Simulation summary

We ran r2SCAN on an O atom (bonded to 1 In and 3 Zn; 3.92 Å from the defect) at an O vacancy (charge +2; the missing O was bonded to 3 In and 1 Zn; nearest metals In at 2.2 Å, In at 2.3 Å, In at 2.6 Å, Zn at 2.7 Å and Ga at 3.1 Å) in amorphous InGaZnO4 (cooled at 3 K/ps) (remark: such values missed their lab check; a learned potential made the glass) and found that its ¹⁷O NMR quadrupolar coupling parameter C_Q is -1.99 MHz and its EFG tensor asymmetry is 0.39.